Within TPSS, PbCdSe2 [R-3m] is found to have an electron effective mass m* of 0.19 m_0.
Ga$_{2}$SeTe [#164] was studied in DFT (LDA) (remark: doubtful: the gap is so narrow that the bands may be inverted), where its electron effective mass m* equals 0.05 m_0.
GeLi$_{4}$O$_{6}$Si [#8] (uniaxial strain ∥ [001]: +2.4%, transverse dimensions constant) was studied in GLLB-SC (remark: doubtful: the differences between the cells may be largely numerical noise or rounding), where its electron effective mass m* equals 0.65 m_0.
monoclinic lanthanum tantalate (under uniaxial strain of +1% in the [010] direction) was studied in DFT (LDA) (remark: doubtful), where its electron effective mass m* equals 0.93 m_0.
cubic CsPbBr3 [Pm-3m] was studied in DFT (LDA), where its electron effective mass m* equals 0.17 m_0.
Within DFT-PBE, Ge$_{4}$S$_{2}$SeTe [#6] (under biaxial strain of +1% in the (001) plane) is found to have an electron effective mass m* of 0.24 m_0.
Within DFT-PBEsol, tetragonal SrSnO3 [I4/mcm] (-3% biaxial strain in the (100) plane) is found to have an electron effective mass m* of 0.30 m_0.
Within optB88-vdW, HfSSe [#12] ([010]–[001] shear strain: +0.75%) (remark: doubtful) is found to have an electron effective mass m* of 0.46 m_0.